Calculated properties

| Compound | Space group | Case | Method | Remark | ⁸⁹Y isotropic hyperfine coupling constant [MHz] | Y-89 axial HFCC b (A∥ = a_iso + 2b) [MHz] |
|---|---|---|---|---|---|---|
| cubic Y2O3 | Ia-3 | (Si_Y–Ca_Y) defect complex, charge -1, spin 1/2, on the Y site with 6 O at a mean 2.28 Å and the Y site with 6 O at a mean 2.28 Å, about C1 symmetry, nucleus: Y with 6 O at 2.22 to 2.68 Å, 3.89 Å from the atom with the most spin | PBEsol on HSE06 geometries | hardly checked against measurements for such a metal; this charge is never the stable one; the orbital term is left out, and may be large; the isotropic part lacks core polarization | -61.7 | -4.46 |